DFT results

Compound; Space group; Case; Theory; Remark; IP [eV]
MoSeS; Pm; 2D sheet, 2L; LDA+SOC; doubtful; 5.36